Calculated properties

RPBE on r²SCAN geometries run on an extra Pd atom in amorphous Ti35Al15N50, relaxed from the largest voids, mean over sites (remark: not checked against measurements; a learned potential made the glass; the glass settled further at some sites) finished: solution energy relative to bulk Pd = 0.83 eV
DFT-HSE06 run on wurtzite GaN (space group P63mc), As on N's site next to Mn on Ga's site, charge +2, spin 1, about C3v symmetry, nucleus: Ga with 4 N at 1.91 to 2.01 Å, 2.91 Å from the atom with the most spin, mean of 3 alike finished: C_Q(⁶⁹Ga) = 27.8 MHz, EFG asymmetry parameter η = 0.42, integrated spin magnetization in the atom's Voronoi volume = 0.007 electrons, integrated s spin density inside the atomic PAW sphere = 0.003 electrons, p-orbital spin population in the atom's PAW sphere = 0.006 electrons
r²SCAN+rVV10 run on orthorhombic antipolar Hf0.5Zr0.5O2 (space group No. 61, Pbca) containing strontium on 3.12% of its cation sites and charge-balancing oxygen vacancies on 1.56% of its O sites, Zr16Hf15SrO63 SQS supercell, one configuration, matched to the polar phase's (001) plane at +3% biaxial strain, own lowest-energy orientation (remark: not checked against measurements) finished: relative energy (polar Pca2_1 film = 0) = -36.5 meV per formula unit
r²SCAN+rVV10 run on bare α-Al2O3(0001), reaction Al(SCH3)2* + CH3SH(g) → Al(SCH3)3* + H* (on O) at a top Al atom (originally bonded to 3 O), 1.37 nm² cell (remark: not checked against measurements) finished: reaction energy for uptake of the ligand = -2.64 eV
rev-vdW-DF2 run on the reaction SiH3N(CH3)2* → N(CH3)2* + SiH3* on Si-terminated PtSi(011) (axes b < a < c) precovered with 15.8 Si per nm², 1.58 nm² cell (remark: this method missed its lab check on clean surfaces' barriers; the surface itself rearranges; the search may have missed a lower arrangement of the layer; DFT didn't follow the whole path) finished: energy barrier for the surface reaction from the adsorbed initial state = 0.26 eV, E_TS − E(gas-phase reactant) = -0.77 eV, transition-state destabilization relative to the clean surface, both energies referenced to the gas (positive = less stable) = 0.16 eV
RPBE//rev-vdW-DF2 run on the reaction H2* → 2 H* on Ru(0001) precovered with 3.9 C2H5 per nm², 1.02 nm² cell (remark: any barrier to entering the layer is left out) finished: E_TS − E(gas-phase reactant) = 0.01 eV
HSE06 + transition-state theory with a kT/h prefactor run on a regular Hf-O bond near the interface of HfO2 on Si(001), 1.7 Å into the amorphous HfO2 from interface 1, the upper (001) face of Si against HfO2, total charge 0, reaction: among the atoms of Hf-O + H2O, a step that breaks Si-O, Hf-O and O-H and forms Si-O, Si-O and O-H (remark: one path at one site in one model; a more direct path may be much lower; more than one step, with one saddle converged; not checked against measurements) finished: log10 of the ZPE-corrected forward rate constant in s⁻¹ at 125 °C = -5.8, log10 of the ZPE-corrected forward rate constant in s⁻¹ at 400 °C = 2.1
ωB97X-D3(BJ) run on the product complex of the gas-phase protolysis RuCp2 + HBr → RuCpBr + CpH, singlet finished: r(H–C) for the bond made in the reaction = 1.09 Å, Mayer bond order for the hydrogen–carbon bond established in the course of the reaction = 0.94
DFT-HSE06 run on quartz (SiO2) (space group P3221, trigonal), Sn_{Si}–Sn_{Si} pair, charge -1, spin 1/2, about C1 symmetry, nucleus: O with 1 Si at 1.59 Å and 1 Sn at 1.95 Å, 3.57 Å from the atom with the most spin (remark: a lower, rearranged state exists) finished: p-orbital spin population in the atom's PAW sphere = 0.029 electrons
binary-encounter-Bethe (BEB) theory on G0W0 levels//ωB97X-D3(BJ) run on gaseous SiF3(NHMe), name: trifluoro(methylamino)silane (remark: not checked against measurements) finished: E(σ_max) for electron-impact ionization = 98 eV
DFT-r2SCAN run on single layer SnGeSe2 of SnS type (upper: Ge and Se, lower: Sn and Se), polar input structure, geometry optimized (remark: not checked against measurements) finished: cation effective charge over the full polar displacement = 4.4 e
DFT-r2SCAN run on WSi2 (space group I4/mmm, tetragonal), free-standing (110) nanofilm (thickness 1.14 nm), 5 atomic layers thick, top surface covered by an ordered chlorine overlayer at 5.6 atoms nm⁻², T = 300 K, current ∥ [1-1-1] (remark: not checked against measurements) finished: ballistic-limit G/W = 6.62 G₀/nm, conductance per unit cross-section in the ballistic limit = 0.451 ×10¹⁵ S/m², conductance per unit cross section relative to bulk in the ballistic limit = 2.96, σ/σ_bulk in the constant relaxation time approximation with τ = τ_bulk = 1.47, ballistic conductance normalised by that of the bare film for the same transport direction = 1.12
B3LYP-D4/C-PCM with no outer waters run on aqueous [Pt(C2H4NO2)(OH)(H2O)], square planar, singlet, ligand bound by 1 amine N and 1 carboxyl O; ligand, in any protonation state: glycinate finished: platinum–amine nitrogen bond length = 2.023 Å, d(Pt–O_carboxyl) = 2.054 Å, platinum–hydroxide bond length = 2.004 Å, platinum–water bond length = 2.097 Å
RPBE + harmonic transition-state theory on rescaled rev-vdW-DF2 geometries and vibrations run on inward diffusion of O at the Al/Ru-terminated RuAl(110) surface, the most weakly bound atom of an adsorbed layer of 5.3 O atoms/nm² (4 per cell), with the others left on the surface, from its most stable site up to 2.15 Å deep to that 2.15 to 4.3 Å deep (remark: not checked against measurements) finished: log₁₀[k(200 °C)/s⁻¹] = -4.4, log₁₀[k(300 °C)/s⁻¹] = -1.4, log₁₀[k(400 °C)/s⁻¹] = 0.7
rev-vdW-DF2//r²SCAN+rVV10 run on β-phase ZrF4(100) with a single added ZrF4 unit, reaction Zr* + 4 F* + 3 SiI4(g) → ZrFI3(g) + 3 SiFI3(g) at the added Zr atom (originally bonded to 6 F), surface unit cell of 1.54 nm² (remark: r2SCAN+rVV10 missed its lab check on which materials etch) finished: net reaction energy per atom removed = 0.87 eV
PBEsol ΔSCF on r²SCAN+rVV10 geometries run on OH-terminated m-HfO2(-111) (terminal OH: 2.3 nm⁻², bridging OH: 2.3 nm⁻²), Ta atom (in C16H40N4Ta; bonded to 4 N, and to O of the surface) of reacted Ta(NtBu)(NEt2)3 (turned into C16H40N4Ta (with H from the slab, on O)), coverage 0.57 × 10¹⁴ cm⁻² (remark: not checked against measurements; other products may be lower; less sure for a transition metal in a compound) finished: core-level Ta 4f7/2 binding-energy shift (relative to Ta bonded to 4 N in gaseous Ta(NtBu)(NEt2)3) = 0.37 eV
TASK on r²SCAN geometries run on 4H-SiC (space group P6₃mc) in which Be replaces 6.25% of the Si atoms (3.0×10²¹ cm⁻³), uncharged dopants in a regular array, each on a hexagonal site next to 4 carbon atoms, r2SCAN lattice as before doping, 3m symmetry at the dopant, SOC ignored (remark: not checked against measurements) finished: theoretical band gap of the pristine host = 2.955 eV
r²SCAN-D4/SMD//B3LYP-D4 with no outer waters and a literature proton hydration energy run on aqueous deprotonation with ligand loss [Sr(C4H5O6)(H2O)7]⁺ → [Sr(C4H4O6)(H2O)6] + H2O + H⁺, ligand, in any protonation state: L-tartrate (remark: the same calculation in ωB97M-V/SMD missed its lab check; the method's mean absolute error on like measurements is 4.0 log units) finished: −log K_a at 25 °C = 3.5
DFT-HSE06 run on β-Si3N4 (space group P63/m), Al on Si's site next to O on N's site, on the N site with 3 Si neighbours at a mean 1.73 Å, net spin 0 μB at charge 0 and 1 μB at charge -1 (remark: one charge is never the lowest (negative U); such values missed their lab check) finished: relaxation energy in charge state 0, from the equilibrium geometry of charge state -1 = 3.44 eV
HSE06 ΔSCF run on SiO2 on the basal planes of 4H-SiC, added Cl atom (bonded to 1 Si at 2.01 Å; 5.5 Å into the amorphous SiO2 from the interface at the Si face (0001) of 4H-SiC) at a Si dangling bond (backed by three O) with added Cl (charge 0; 5.0 Å into the amorphous SiO2 from the interface at the Si face (0001) of 4H-SiC) in a stack (remark: atoms' shifts narrowly missed their lab check; one small model of the interface) finished: Cl 2p3/2 core-electron binding energy (CEBE) from the 4H-SiC VBM, with one-line calibration to experiment = 198.02 eV
DFT-PBEsol run on CaO (space group Fm-3m, cubic), sheared along [110] on (001), cell otherwise free to relax finished: τ_true at shear strain γ = 21% = 12.5 GPa, τ_true at shear strain γ = 24.5% = 13.1 GPa, τ_true at shear strain γ = 28% = 13.2 GPa, τ_true at shear strain γ = 31.5% = 12.9 GPa
r²SCAN on r²SCAN+rVV10 geometries run on freestanding anatase (I41/amd) TiO2 (101) slab with 6 cation layers, 2x1 cell, bare film, Hf-doped at 1 Ti sites, cell area 39 Å², dopants in the 2nd cation layer (remark: not checked against measurements) finished: solution energy (taking up monoclinic HfO2 and giving off rutile TiO2) = 0.468 eV per Hf, change in the vacuum level difference across the slab relative to the undoped slab (surface closer to the dopants minus surface farther away) = 0.10 eV
r²SCAN+rVV10 run on clean Si(001)-2×1, strained by −1.5% in its plane, neutral Bi atom on Si's site, 2.29 nm² cell (remark: the reference's carrier lies at the surface, so it depends on that one's depth) finished: average Bi–host bond length in the topmost atomic layer = 2.71 Å, bond length averaged over all bonds from a second-atomic-layer Bi atom to the host lattice = 2.68 Å, mean Bi–host bond length in the third atomic layer (between the dimer rows) = 2.65 Å, mean nearest-neighbour Bi–host distance in the third atomic layer, below a dimer row = 2.83 Å, mean Bi–host bond length in the fourth atomic layer (between the dimer rows) = 2.64 Å, mean nearest-neighbour Bi–host distance in the fourth atomic layer, below a dimer row = 2.62 Å
DFT-r2SCAN run on amorphous ternary oxide containing indium and gallium in a mole ratio of 2 to 1, O atom (bonded to 3 In and 1 Ga; 2.78 Å from the defect) at an O vacancy (charge 0; the missing O was bonded to 1 In and 2 Ga; nearest metals Ga at 1.5 Å, In at 2.1 Å, Ga at 2.1 Å, In at 3.0 Å and In at 3.5 Å) (remark: not checked against measurements; a learned potential made the glass; with the core hole its sign may differ) finished: O 1s binding energy shift in the initial-state approximation, relative to the O mean in the pristine film = 0.07 eV, initial-state O 1s core-level shift (CLS) from the same atom's binding energy in the pristine structure = 0.00 eV